Simulation summary

When Mg$_{3}$VO$_{4}$ (Pm$\bar{3}$m) (temperature: 300) is calculated with Boltzmann equation in the hybrid HSE06, the HSE06-BTE average phonon linewidth normalized by frequency at 300 K is 0.73 % and the coherence fraction κ$_{C}$/κ$_{L}$ at 300 K (HSE06, BTE) is 1.37 %.
When LaMoN$_{3}$ (R3c) is calculated with hybrid DFT (HSE06), the calculated direct band gap is 2.33 eV.
We ran DFT (r2SCAN) on TlGa$_{3}$Al$_{4}$I$_{16}$ (P1) and found that its modulus of rigidity (G) is 3 GPa and its tensile modulus is 7 GPa.
When Zn12GaAl3Sb8Te10 (P21212) is calculated with r2SCAN+rVV10, the mass density is 5.34 g/cm^3, the E$_{hull}$ (compound itself excluded from the hull) is 25 meV atom⁻¹ and the cohesive energy is 2.76 eV atom⁻¹.
We ran hybrid DFT (HSE06) on Ag2B4O7 (I41cd) and found that its calculated bandgap energy is 4.19 eV.
We ran r2SCAN+rVV10 on Rb3Ag2GaS4 (P21/c) and found that its average volume per atom is 29.6 A^3/atom.
We ran DFT (r2SCAN) on silver chloride (AgCl) (P6$_{3}$/mmc) and found that its static dielectric constant ε$_{0}$ is 8.7. Experiment gives AgCl (Fm-3m) a static permittivity of 12.3 (at 2 MHz).
When monoclinic ZrYBaN3 (C2/c) is calculated with HSEsol, the static dielectric constant ε$_{0}$ is 32.4.
When Sn$_{3}$Ge$_{4}$Si (P$\bar{4}$3m) (temperature: 300, mass of: Si, mass: 118.7) is calculated with Boltzmann equation in r2SCAN+rVV10, with Si's mass set to 118.7, the κ$_{l}$,avg (300 K, BTE, r2SCAN, mass of one element modified) is 32.04 W/(m·K), the phonon thermal conductivity κ$_{ph}$ in the highest-κ direction at 300 K, from the Boltzmann equation with r2SCAN and a modified mass for one element is 32.04 W/(m·K), the smallest principal component of the lattice thermal conductivity tensor at 300 K from the Boltzmann transport equation with r²SCAN and a modified mass for one element is 32.04 W/(m·K), the κ$_{lat}$ anisotropy ratio (max/min) at 300 K from the r2SCAN phonon BTE with mass substitution on a single element is 1.00, the direction-averaged κ$_{L}$ at 300 K without isotope scattering (r2SCAN phonon BTE, modified atomic mass for one element) is 34.55 W/(m·K) and the mean relative phonon linewidth at 300 K (BTE, r2SCAN, one element's mass changed) is 0.46 %.
We ran DFT (r2SCAN) on SrCaCo$_{2}$N$_{2}$ (Pmmm) and found that its formation energy from the elements is -0.64 eV atom⁻¹.
We ran DFT (r2SCAN) on Cs$_{3}$Al$_{3}$OSe$_{5}$ (P$\bar{1}$) and found that its modulus of rigidity (G) is 5 GPa and its tensile modulus is 14 GPa.
When trigonal Sc2NaSe3 (P-3m1) (spin-orbit: if heavy) is calculated with phonons alone in r2SCAN, at 300 K, the ρ$_{ph}$(300 K) from r2SCAN with any SOC correction is 64.68 μΩ-cm and the r2SCAN electron mean free path at 300 K, including any spin-orbit correction is 4.4 nm.
We ran DFT (r2SCAN) on AgCuB$_{2}$Se$_{4}$ (I$\bar{4}$) (temperature: 900, carriers: electrons, doping: 19) and found that its longitudinal elastic stiffness given to AMSET is 134 GPa.
When (NO)(PF6) (R3) is calculated with a learned potential, harmonic, on a structure that the potential relaxed and DFT didn't, the minimum optical mode frequency at Γ from a machine-learning force field (MLFF, imaginary modes negative) is -34 cm-1, the ML-potential frequency of the top Gamma-point phonon excluding the LO shift is 2427 cm-1, the lowest cell-doubling zone-boundary phonon frequency (MLIP, imaginary modes shown as negative) is -35 cm-1, the frequency of the most unstable phonon mode with a machine-learned interatomic potential (negative, or 0 if all modes are stable) is -40 cm-1 and the highest phonon frequency from a machine-learned interatomic potential is 2429 cm-1.
When BaFeN$_{3}$ (Amm2) is calculated with DFT (r2SCAN), the mass density is 4.58 g/cm^3, the E$_{hull}$ (compound itself excluded from the hull) is 272 meV atom⁻¹ and the cohesive energy is 4.48 eV atom⁻¹.
We ran isotropic Eliashberg theory in r2SCAN on calcium-intercalated graphite (CaC$_{6}$) and found that its T$_{c}$ (isotropic Migdal–Eliashberg) is 13.4 K. Measurements on CaC6 (R-3m) find a superconducting temperature of 11.5 K (highest reported value).
When Ca2AgAuO4 (Cmce) is calculated with DFT (r2SCAN), the formation energy from the elements is -1.76 eV atom⁻¹.
We ran hybrid DFT (HSE06) on CuBe$_{2}$InSe$_{4}$ (I$\bar{4}$2m) and found that its calculated bandgap energy is 2.23 eV.
When scheelite-type sodium bismuth tungstate (I$\bar{4}$) is calculated with r2SCAN+rVV10, the formation energy from the elements is -2.20 eV atom⁻¹.
We ran Boltzmann equation in r2SCAN+rVV10 on ZnInNS (R3m) (temperature: 300, grain: 20) and found that its average lattice thermal conductivity at 300 K from the Boltzmann transport equation with r2SCAN is 29.79 W/(m·K), its smallest eigenvalue of the κ$_{L}$ tensor at 300 K (r2SCAN-BTE) is 18.46 W/(m·K), its lattice thermal conductivity anisotropy ratio κ$_{max}$/κ$_{min}$ at 300 K (BTE, r2SCAN) is 1.92, its average relative linewidth ⟨Γ/ω⟩ at 300 K from the r2SCAN phonon Boltzmann equation is 0.71 %, its fraction of the phonon thermal conductivity carried by interband tunneling at 300 K (r2SCAN BTE) is 0.44 % and its r²SCAN+rVV10 κ$_{l}$,avg at T = 300 K and grain size d = 20 nm is 5.16 W/(m·K).
We ran HSE06, with r2SCAN's spin-orbit correction on stibnite antimony trisulfide (Pnma) and found that its calculated band gap energy E$_{g}$ of the photodiode material is 1.76 eV.
When MgVO$_{2}$ (P4/mmm) (temperature: 300, mass of: Mg, mass: 50.9) is calculated with Boltzmann equation in r2SCAN+U, with Mg's mass set to 50.9, the average frequency-normalised phonon broadening at 300 K from Boltzmann transport in r2SCAN+U with a modified mass for one element is 1.24 %, the fraction of κ$_{L}$ due to wave-like tunneling at 300 K from the r2SCAN+U Boltzmann transport equation with one element's atomic mass altered is 0.66 %, the proportion of heat-carrying phonon scattering caused by 4-phonon interactions at 300 K (Peierls-Boltzmann equation, r2SCAN with a Hubbard U correction, one element assigned a different mass) is 7.6 % and the phonon mean free path at 50% cumulative lattice thermal conductivity at 300 K (BTE, r2SCAN+U, one element's mass changed) is 67.2 nm.
We ran r2SCAN+rVV10 on the (110) face of Al$_{2}$BiAs (I$\bar{4}$2d) and found that its E$_{vac}$ − E$_{VBM}$ is 5.01 eV.
We ran r2SCAN+rVV10 with the gap of HSE06, with independent particles on LuHfIrPtSb2 (R3m) (gap: HSE06, wavelength: 273, period: 100, width: 30, height: 150) and found that its thin-film refractive index (n) at λ = 273 nm is 3.11 and its thin-film extinction coefficient (k) at λ = 273 nm is 2.38.